Na2LiBiO4 (sodium lithium bismuth oxide) [Fmmm]
functional: RPA@r2SCAN
remark: doubtful: the cell and its end members may not have kept one structure
ΔH_mix relative to Li3BiO4 (I4/mmm) and Na3BiO4 (I4/mmm): 16.92 meV/atom